Simulation summary

- Ge2SbGaTe5 in P3m1, under biaxial strain of +1% in the (0001) plane: vdW-DF-C09 V/N 29 Å3/atom